With r2SCAN, we obtain for Zr₆CBr₁₂ [R3̄, #148] a ρ_calc of 4.88 g/cc, an energy relative to competing phases of 31 meV/atom and a cohesive energy (E_coh) of 4.58 eV atom⁻¹.
With r2SCAN, we obtain for Co₄MnVGe₂ [I4₁/amd, #141] a ρ_calc of 8.65 g/cc, an energy relative to competing phases of 1 meV/atom, a cohesive energy (E_coh) of 4.60 eV atom⁻¹ and a density of states at the Fermi level of 0.44 per eV per atom.